Computed values

According to r²SCAN with semicore states, an O atom (bonded to 3 Ga at 1.84 to 1.98 Å) in amorphous indium gallium zinc oxide with an atomic ratio of In:Ga:Zn = 1:4:1 (sample 1, generated by quenching, no defect introduced) (remark: such values missed their lab check; a learned potential made the glass) has a C_Q (e²qQ/h) of ¹⁷O of 6.18 MHz. According to PBE0-D3(BJ)/SMD//B3LYP-D4, aqueous-phase OH⁻-induced scission of the phosphorus–oxygen bond in PO(OH)2-OPO(OH)2 (a cluster representing phosphorus-doped silica glass) (3 extra explicit H2O, [etchant] = 1 M, direct, adduct-free alternative to the lowest pathway found) (remark: this method missed its lab check) has a Gibbs free energy of activation ΔG‡ at 25 °C for the greatest climb from the reactants or any previously reached minimum of 122.1 kJ mol⁻¹. At the HSE06 on r²SCAN geometries level, an In atom (neighbours O at 2.11, 2.15, 2.18 and 2.19 Å; nearest metal Zn at 2.96 Å; 2.11 Å from the defect) at an O vacancy holding one H (charge 0; as H on metal; the missing O was bonded to 3 In; nearest metals In at 1.9 Å, In at 2.1 Å, In at 2.5 Å, Zn at 2.6 Å and In at 3.6 Å) in amorphous indium gallium zinc oxide with an atomic ratio of In:Ga:Zn = 3:1:1 (remark: a learned potential made the glass; this form is never the stable one in HSE06) shows a s-channel spin population in the atom's projector augmented-wave sphere of 0.065 electrons, a p spin population ρp inside the atom's PAW sphere of 0.064 electrons and a nd↑ − nd↓ in the atom's PAW sphere of 0.009 electrons. According to r²SCAN+rVV10//rev-vdW-DF2, the dissociation step *CCHCHCC(C)O → *CHCHCC(C)O + *C on the (211) facet of Ir (remark: the same calculation in rev-vdW-DF2 missed its lab check) has an energy barrier for the surface reaction from the adsorbed initial state of 1.20 eV. According to HSE06 on r²SCAN geometries, an O atom (bonded to 1 In and 3 Ga; 2.93 Å from the defect) at interstitial H (charge -1; as H on metal; nearest metals Ga at 1.5 Å, Zn at 2.5 Å, In at 2.6 Å, Zn at 2.9 Å and In at 3.3 Å) in a-InGaZnO4 obtained at a quenching rate of 270 K ps⁻¹ (remark: such values missed their lab check; a learned potential made the glass; usually not the lowest form at this charge) has a C_Q (e²qQ/h) of ¹⁷O of 2.30 MHz. At the RPBE//rev-vdW-DF2 level, CH2 adsorbed on Al-terminated Al3Ti(110) (remark: the same calculation in rev-vdW-DF2 missed its lab check) shows a ΔEf [CH4(g)/H2(g) reference] of 1.25 eV. At the PBEsol level, substitutional manganese in α-W (remark: a doubtful electronic state; this method missed its lab check) shows a relaxation volume of -3.5 Å3, a slope of the defect formation energy versus biaxial strain in the (110) plane (tensile positive) of 82 meV/% and a strain coefficient of the formation energy for uniaxial stress along [100], tension positive of 32 meV/%. At the LAK ΔSCF on r²SCAN geometries level, a Ga atom (neighbours O at 1.83, 1.91, 1.93, 1.99 and 2.08 Å; nearest metal Zn at 2.74 Å) in amorphous In-Ga-Zn oxide (In:Ga:Zn = 1:3:6) (defect-free, quenched sample 4) (remark: not checked against measurements; a learned potential made the glass) shows a Ga 2p chemical shift in binding energy, referenced to the average of all Ga sites in the defect-free film of 0.01 eV. At the transition-state theory on r²SCAN+rVV10 level, the reaction O-H* + O-HfCl3* → (O)2HfCl2* + HCl (later ligand exchange; following O-H* + HfCl4 → O-HfCl3* + HCl; the grafted Hf is bonded to one O and one OH of the surface) on 2×1-reconstructed Si(100) with OH and H sharing each dimer and no alternation of the OH side along the row (A = 1.18 nm² per surface cell) (remark: this method missed its lab check on barriers; the products lie above the transition state) shows a decadic logarithm of the kinetic constant for passing over the barrier, k in s⁻¹, at 100 °C of 5.4, a decadic logarithm of the kinetic constant for passing over the barrier, k in s⁻¹, at 200 °C of 6.8, a decadic logarithm of the kinetic constant for passing over the barrier, k in s⁻¹, at 300 °C of 7.8 and a decadic logarithm of the kinetic constant for passing over the barrier, k in s⁻¹, at 400 °C of 8.5. According to B2GP-PLYP-D3(BJ)//ωB97X-D3(BJ), gaseous FeF2(CO)3 (name: tricarbonyldifluoroiron) (remark: not checked against measurements; a ground state's spin is unsure; spin-contaminated) has an AEA of 2.13 eV and a VDE of the anion of 3.38 eV. According to CCSD(T)//ωB97X-D3(BJ), the gas-phase dissociative ionization e⁻ + BH2(iPr) → BH2 + iPr⁺ + 2 e⁻ (remark: not checked against measurements) has an Eth (thermochemical, 0 K) of 11.59 eV. At the r²SCAN on r²SCAN+rVV10 geometries level, a C atom (in C14H17Ru; bonded to H, 2 C and Ru, and to 2 Ru of the surface) of the adsorbed product of the step Ru(EtCp)2 → C14H17Ru* + H* (Ru(EtCp)2 dissociates at a C-H bond of an ethyl's CH3) on clean Ru(0001) surface (θ = 0.99 nm⁻²) (remark: the product may have lower forms) shows a C Bader charge (ground state) of -0.24 e, a C Bader charge (core-hole state, incl. hole charge) of -1.20 e and an extra electrons in the adsorbate's Bader volumes with the core hole relative to the ground state (overestimate of charge transfer) of 0.69.